Calculated properties

Compound; Method; Remark; Result
TaN/diamond(001) Schottky contact; r²SCAN with HSE06 band edges; this method failed its lab check; "electron barrier 4.23 eV; hole barrier 1.06 eV"
Re(0001) on rock salt-structured MgO(001); r²SCAN+rVV10 with HSE06 band edges; -; electron barrier 3.87 eV
orthorhombic ScGe2(021)/orthorhombic Sn2S3(101) interface; r²SCAN+rVV10 with HSE06 band edges; this method failed a lab check: a barrier's change between two metals on one substrate; "electron barrier 0.64 eV; hole barrier 0.58 eV"
GaN–amorphous Hf0.5Y0.5O1.07N0.46 interface; r²SCAN with hybrid band edges; "a learned potential made the glass; this method failed a lab check: barrier for electrons"; electron barrier 1.302 eV